DFT results

Formula	Space group	observed	Theory	ΔHf [eV/atom]
β-Ga2Se3	Cc	Ga2Se3 (phase not stated): formation enthalpy -405.85 kJ/mol (298 K)	r2SCAN	-0.7